{"formula": "Hf2TaCo9", "sg": "R-3m, #166", "case": "+0.75% equibiaxial strain in (0001)", "xc": "r2SCAN", "mean atomic volume [Å³/atom]": 12.4}
{"formula": "Sb3Se4", "sg": "R-3m", "case": "-3.6% uniaxial strain along [11-20]", "xc": "vdW-DF", "mean atomic volume [Å³/atom]": 30.7}
{"formula": "Sn3SeSTe", "sg": "C2/c, #15", "xc": "SevenNet-0 (machine-learned potential)", "mean atomic volume [Å³/atom]": 28.5}
{"formula": "TiVGe2Si2", "sg": "F222, #22", "xc": "r2SCAN", "mean atomic volume [Å³/atom]": 14.1}